According to HISS, a Ge dangling bond (backed by three Si) near the interface of SiO2 on relaxed Si0.75Ge0.25(001) (0.5 Å into the Si0.75Ge0.25 from interface 2, total charge +1, reaction: Ge-H + H in a bond of the channel → bare Ge + H2) (remark: one path at one site in one model; the same calculation in HSE06 missed its lab check) has an energy of the transition state relative to the neutral dangling bond alone, H2 in the gas and a hole at the valence edge of Si0.75Ge0.25 of 0.89 eV and an energy of the final state relative to the neutral dangling bond alone, H2 in the gas and a hole at the valence edge of Si0.75Ge0.25 of 0.05 eV.